Computed values

CaPtGa2 in Cmcm, (001) surface plane, t_film = 13.8 Å; PET-OMAD-S (machine-learned potential); surface energy: 1.1 J/m²
ZrTi2Se6 in C2/m, sheet, 2 layers; r2SCAN+D3(BJ)-ATM (remark: doubtful: the gap is so narrow that the bands may be crossed or inverted); calculated smallest direct gap: 0.136 eV
rhombohedral perovskite lanthanum chromite, Sn-for-Cr substitution (Sn_Cr), 1 of 8 replaced; vdW-DF2 (remark: doubtful: the moment doesn't fit the electron count, so bands are partly filled on this k-mesh); net spin moment of the cell: 3.338 μB; largest spin moment on one atom: 2.649 μB
Ti3Co2Cu in P4/mmm, (110) surface plane, t_film = 6.3 Å; PBEsol; work function: 4.0 eV
Sc3MnAl3Si2 in P-62m, (10-10) surface plane, t_film = 5.7 Å; r2SCAN (remark: not the ground state); surface energy: 1.6 J/m²
BaCuMnSe3 in Cmcm, (110) surface plane, t_film = 3.8 Å; PBEsol; ionization potential: 4.4 eV
Au2Cu in P-62m, neutral interstitial N (N_i), periodic cell with 27 atoms; LDA; density of states within about 0.4 eV of the Fermi level: 0.304 states/eV per atom
WMoC in P-3m1, (10-10) surface plane, t_film = 5.3 Å; LDA (remark: doubtful: it includes the strain energy of another functional's geometry); surface energy: 3.6 J/m²